Simulation summary

When the etch step (*Si)2(*SiH)SiH + HCl(g) → (*Si)2SiHCl + *SiH2 (HCl breaking the Si-Si dimer bond; biaxially strained by +2%) on Si(100)-2×1 with the dangling bond of every dimer atom saturated by one H (supercell cross-section 1.23 nm²) is calculated with r2SCAN+rVV10, the transition-state shift in the cell's outward dipole moment, referenced to the surface before the step is -0.45 e Å, the transition-state Hirshfeld charge of the reacting chlorine atom is -0.25 e, the transition-state Hirshfeld charge of the reacting hydrogen atom is -0.04 e and the out-of-plane dipole change per cell with the reaction products still adsorbed (relative to the surface before reaction, positive outwards) is -0.12 e Å. When a surface Co atom (bonded to 7 Si, and to Mo of the adsorbate; 0.6 Å below the adsorbate-free surface's top heavy atom) beside reacted Mo(CO)6 (split into C5MoO5 (on Co and Si) and CO (on Co)) on clean CoSi2(111) surface with Si–Co–Si trilayer termination (surface coverage 0.91 nm⁻²) is calculated with r2SCAN ΔSCF on r2SCAN+rVV10 geometries (remark: its lab check passed, but had no case like this; its calibration, in a metal, may not carry over; other products may be lower), the binding energy Eb of the cobalt 2p3/2 level with respect to the Fermi energy after calibration to one experimental line is 778.36 eV. When the etch step Br2(g) → Br (on 1 O and 2 Sr) + Br (on 2 Sr) (Br2 breaking its Br-Br bond) on clean SrO-terminated (001) surface of tetragonal SrTiO3 (1.21 nm^2 surface supercell) is calculated with r2SCAN+rVV10 (remark: not checked against measurements), the activation barrier relative to the initial state is 0.00 eV, the relative energy of the transition state, with the separated reactants as zero is -1.79 eV, the reverse barrier is 0.10 eV and the max_(i<j) (Ej − Ei) along the reaction path is 0.00 eV. We ran r²SCAN on Be-doped rocksalt AlN with 12.5% cation substitution and charge-compensating vacancies on 4.17% of the nitrogen sites (fully relaxed Al42Be6N46 supercell, one special quasi-random structure) (remark: the same calculation in r2SCAN+rVV10 missed its lab check) and found that its energy relative to the wurtzite phase is 363.7 meV per formula unit.